DFT results

In$_2$Hf$_3$S$_6$ (indium hafnium sulfide) [C2/m]
functional: r2SCAN
resistivity–mean free path product along the worst axis: 177 ×10⁻¹⁶ Ω m²

Fe-Pd-Cu compound FePd$_4$Cu$_3$ [C2/m]
functional: r2SCAN
μ_Fe: 3.38 μB